DFT results

Calculations on ScNiPt2 (space group P4/mmm) with r2SCAN yield a density of 13.90 g/cm³, an energy above competing phases of -24 meV/atom, a cohesive energy of 5.95 eV/atom and a states at Fermi level of 0.51 per eV per atom.

Calculations on CsTi2OTe2 (space group P4/mmm) with PBEsol yield a density of 5.73 g/cm³, an energy above competing phases of -25 meV/atom and a states at Fermi level of 0.38 per eV per atom.

Calculations on Mg17Hg12 (space group I-43m) with r2SCAN yield a density of 7.60 g/cm³, an energy above competing phases of 93 meV/atom, a cohesive energy of 1.33 eV/atom and a states at Fermi level of 0.34 per eV per atom.

Calculations on Ba7Ru4O15Cl2 (space group R-3m) with r2SCAN yield a density of 5.51 g/cm³, an energy above competing phases of -2 meV/atom, a cohesive energy of 5.31 eV/atom and a states at Fermi level of 0.08 per eV per atom.